Compound	Symmetry	Functional	Crystal density [g/cm^3]	Mean nearest-neighbour distance [Å]	Lattice constant a [Å]	Unit-cell parameter c [Å]	Average distance d_avg from C to the 6 nearest atoms [Å]	experimental value
hexagonal zirconium carbide	P6₃/mmc, No. 194	DFT-PBEsol	6.739	2.336	3.360	5.205	2.336	ZrC (B1 (NaCl), Fm-3m): density 6.59 g/cm³